First-principles data

gas-phase ion-pair formation e⁻ + TeMe(NCO) → Te(NCO)⁻ + CH3⁺ + e⁻ by CCSD(T)//ωB97X-D3(BJ) (remark: not checked against measurements) => thermochemical onset at 0 K 9.54 eV
the reaction MoCl2* → MoCl* + Cl* on Mo(321) by optB88-vdW//rev-vdW-DF2 (remark: this method puts whole depositions too far uphill) => ΔE_rxn (species adsorbed separately) -0.35 eV
silanol-terminated SiO₂(101) in the α-cristobalite structure, αOH = 4.9 OH/nm² (single silanols only), reaction O-Hf(C5H5)(NMe2)2* + H2O + H2O → O-Hf(C5H5)(NMe2)(OH)* + HNMe2 + H2O (co-reactant's ligand exchange; following O-H* + HfCp(NMe2)3 → O-Hf(C5H5)(NMe2)2* + HNMe2; the grafted Hf is bonded to one O of the surface), in-plane supercell area 1.63 nm² by r2SCAN+rVV10 => lower limit of the transition-state imaginary frequency 383 cm⁻¹
H-transfer step from adsorbed Rh(CH₂CHCH₂)(CO)₂ to the Rh(211) surface, Rh(CH₂CHCH₂)(CO)₂* → Rh(CH₂CHCH)(CO)₂* + H* by rev-vdW-DF2 (remark: this method missed its lab check) => energy barrier for the surface reaction from the adsorbed initial state 0.38 eV, transition-state level on the energy profile, with the gas-phase reactant as zero -3.91 eV
substitutional defect Ge_S in an unsupported 1T-HfS₂ sheet one monolayer thick by rev-vdW-DF2 (remark: such values missed their lab check) => (0/-) acceptor level above the valence band 1.19 eV, (0/-) acceptor level below the conduction band 0.03 eV, position of the 0/-1 defect transition level relative to E_vac -5.33 eV, (-/2-) double acceptor level above the valence band 1.49 eV, (-/2-) double acceptor level below the conduction band -0.27 eV, position of the -1/-2 defect transition level relative to E_vac -5.03 eV
TiO₂:Al (rutile, 2 Al_Ti + 1 V_O in 16 f.u.), single-domain epitaxial (001) film at 0 K, biaxial strain of +1%, fixed cell, most stable of the arrangements tested, Cm phase, ideal rutile frame with a ≤ b by r2SCAN+rVV10 with PBEsol's Born charges and ε∞ (remark: this method missed its lab check; the rutile cell can't hold a distortion that may lower it; a very soft mode makes the permittivity uncertain normal to the film; functionals disagree over twofold along one direction; functionals disagree on whether it's polar; the cell is polar, so this may be a frozen ferroelectric's response; undoped rutile TiO2 comes out much too soft) => minimum principal static relative permittivity 71.1, second-largest principal static dielectric constant 203, largest principal zero-frequency dielectric constant 790
the reaction NbCp(CO)4* + H* → Nb(CO)4* + CpH* on Si-terminated NbSi2(10-12) by r2SCAN+rVV10//rev-vdW-DF2 (remark: this method puts whole depositions too far uphill; the surface itself rearranges) => ΔE_rxn (species adsorbed separately) -0.65 eV
O_i defect in amorphous In-Ga oxide, cation ratio In:Ga = 1:2, site with a peroxide configuration at q = 0, O–Ga and O–In bonds of 1.95 and 2.36 Å on one O and 1.91 and 2.17 Å on the other, respectively by HISS (remark: a learned potential made the glass; not checked against measurements, and a related check on crystals missed; one site in one model; includes a lasting rearrangement of the glass) => (0/2-) transition level below the conduction band 1.76 eV, (0/2-) transition level above the valence band 2.02 eV
amorphous Si2N2O with 1.7 NH2, 3.4 OH and 3.4 NH per nm², reaction O-H* + MoO2Cl2 → O-MoO2Cl* + HCl at a full inhibitor layer of (dimethylamino)trimethylsilane (bound by SiMe3(NMe2) + H* → SiC3H9* + C2H7N; 2.5 per nm²), 1.18 nm² cell, gas at 10 Pa by transition-state theory on optB88-vdW//r2SCAN+rVV10 (remark: not checked against measurements; its edge-sharing tetrahedra may be unusually reactive; one patch of a glass that a learned potential made; the slab has a lower form; with estimated vibrations) => log10 of the site-normalized net reaction rate in s⁻¹ at 250 °C, with competing channels neglected -10.0, log10 of the site-normalized net reaction rate in s⁻¹ at 400 °C, with competing channels neglected -8.1, log10 of the site-normalized net reaction rate in s⁻¹ at 550 °C, with competing channels neglected -6.9
tetragonal (P42/nmc) ZrO2 with Ce on 12.5% of the cation sites, clamped to the polar phase's (001) plane at -2% biaxial strain, in its own lowest orientation, one quasi-random Zr28Ce4O64 cell by r2SCAN+rVV10 (remark: this method missed its lab check) => mean static dielectric constant at fixed strain 43.0, mechanically clamped static dielectric constant in the film's thickness direction, with the fourfold axis in that direction 20.7, smallest eigenvalue of the static εr tensor at zero strain change 20.7, intermediate principal component of the static permittivity tensor (clamped) 48.6, maximum principal value of the clamped static dielectric tensor (constant strain) 59.6
MnP-type NiSi (Pnma), As migration by the vacancy mechanism, path: the lowest for long-range travel along one line, on Si's site, paired with a vacancy of Si by DFT-r2SCAN (remark: not checked against measurements) => activation barrier for hopping 1.51 eV, volume of migration, defined as +∂Em/∂p 5.0 Å^3, slope of migration energy vs. tensile biaxial strain in the (001) plane -78 meV/%, strain derivative of the migration barrier for uniaxial stress along [100] (tensile strain positive) -59 meV/%
the gas-phase oxidative addition RhCl(CO) + HCl → RhHCl2(CO) by CCSD(T)//ωB97X-D3(BJ) (remark: the same calculation in ωB97M-V missed its lab check on transition metals' reaction enthalpies) => 298 K reaction enthalpy -100.6 kJ mol⁻¹
a-In-Ga-O (cation ratio In:Ga = 1:1), In atom (neighbours O at 2.05, 2.05, 2.10, 2.19 and 2.58 Å; nearest metal Ga at 3.18 Å; 4.23 Å from the defect) at an O vacancy (charge +1; the missing O was bonded to 3 In and 1 Ga; nearest metals In at 1.9 Å, In at 2.1 Å, Ga at 2.4 Å, In at 2.6 Å and In at 3.8 Å) by LAK on r2SCAN geometries (remark: a learned potential made the glass; this form is never the stable one in HSE06) => atomic s spin population ρs in the PAW sphere 0.003 electrons, l = 1 projected spin population in the atom's PAW augmentation sphere 0.004 electrons, d-projected spin population within the atomic PAW sphere 0.001 electrons
the gas-phase dissociation GeMe3(tBu) → GeMe3 + tBu by r2SCAN-D4//ωB97X-D3(BJ) (remark: not checked against measurements) => D_0 2.73 eV
gaseous S(OH)(OiPr)⁺, doublet, cation of: hydroxo(isopropoxo)sulfur by ωB97X-D3(BJ) => zero-point vibrational energy (ZPVE) 3.084 eV
electron-impact fragmentation of Fe(CO)₅ gas into the anion Fe(CO)₄⁻ and the cation CO⁺ by B2GP-PLYP-D3(BJ)//ωB97X-D3(BJ) (remark: not checked against measurements; the double hybrid and the other functionals disagree; spin-contaminated) => thermochemical onset at 0 K 15.32 eV